{"compound": "Mg₃NiO₄", "space_group": "Pm3̄m, No. 221", "method": "DFT-HSE06", "largest atomic moment [μB]": 1.67, "magnetisation [T]": 0.00, "lead of parallel spins over the best other order [meV per magnetic atom]": -135}
{"compound": "FeNiP", "space_group": "Pnma, No. 62", "method": "DFT-r2SCAN", "largest atomic moment [μB]": 2.41, "magnetisation [T]": 0.00, "size of the spin polarisation at Fermi level [%]": 0.00, "lead of parallel spins over the best other order [meV per magnetic atom]": -130}
{"compound": "Li₂ReBr₆", "space_group": "C2/m, No. 12", "method": "r²SCAN+rVV10", "largest atomic moment [μB]": 1.98, "magnetisation [T]": 0.00, "lead of parallel spins over the best other order [meV per magnetic atom]": -12}
{"compound": "Ni₁₆Ti₇GeO₃₂", "space_group": "P4̄3m, No. 215", "method": "DFT-HSE06", "remark": "the magnetic order is undecided", "largest atomic moment [μB]": 1.71, "magnetisation [T]": 0.00}